At the HSE06 level, TiTaSi<sub>4</sub> in Amm2, no. 38 (lattice fixed to that of ZrTiSi<sub>4</sub>) shows a calculated band gap of 0.00 eV.
At the PBEsol level, In<sub>2</sub>V<sub>3</sub>TiHf<sub>2</sub>C<sub>2</sub> in Fmmm, no. 69 shows a shear sound speed (polycrystalline) of 3.011 km/s and a Debye temperature from elastic constants of 406.6 K.